{"formula": "Zn2PbO4", "sg": "Imma", "xc": "DFT-r2SCAN", "mass that the first step gives off as Zn [%]": 32.5}